DFT results

| formula | space group | case | theory | result |
|---|---|---|---|---|
| TiCuSn | P63mc | (11-20) facet | r2SCAN+rVV10 | WF 4.5 eV |
| HfTaN2 | R-3m | - | DFT-r2SCAN | G-modulus 159 GPa; modulus of elasticity 409 GPa |
| Pt4Zn3Al | I4/mmm | - | G0W0 from r2SCAN | hot-electron lifetime at 2 eV (G0W0) 13.2 fs; mean free path for inelastic scattering of 2 eV electrons at the G0W0 level 15.8 nm; mean free path for inelastic scattering of 5 eV electrons at the G0W0 level 3.9 nm; hot-hole lifetime at 2 eV (G0W0) 24.3 fs; hole λ_inel (2 eV, G₀W₀) 10.1 nm |
| KTaSb2O6 | Pa-3 | (100) facet | r2SCAN+U | surface energy per unit area 0.6 J m⁻² |
| Na2SnGeI3Br3 | R3 | - | DD-r2SCANH with spin-orbit coupling | computed energy band gap 2.6 eV |
| Nb5Co4CuAl2Ge3 | I-4m2 | - | DFT-r2SCAN | G-modulus 97 GPa; modulus of elasticity 247 GPa |
| Li2HgTe2 | Fdd2 | - | r2SCAN+rVV10 | atomic volume 27 Å³/atom |
| Zr3Zn | Pm-3n | - | DFT-r2SCAN | enthalpy of formation -0.1 eV atom⁻¹ |
| Co4Sn3Sb6S3 | R-3 | - | DFT-r2SCAN | net spin moment 0.0 μ_B/atom |
| Cu2MgGeTe4 | I-42m | temperature: 300 | Boltzmann equation in r2SCAN | average κ_L at 300 K (BTE, r2SCAN) 6.40 W/mK; lowest principal lattice thermal conductivity at 300 K from the phonon Boltzmann equation with r2SCAN force constants 5.53 W/mK; highest-to-lowest directional ratio of lattice thermal conductivity κ_l at 300 K obtained by solving the BTE with r2SCAN force constants 1.24; mean relative phonon linewidth at 300 K (BTE, r2SCAN) 1.36 %; Wigner coherence term as a fraction of the total lattice thermal conductivity at 300 K (r2SCAN, Boltzmann transport) 1.32 % |
| Ni9O14 | R3 | - | r2SCAN+U | G-modulus 90 GPa; modulus of elasticity 234 GPa |
| TiNbRu2 | Cmmm | (131) facet | DFT-r2SCAN | WF 3.8 eV |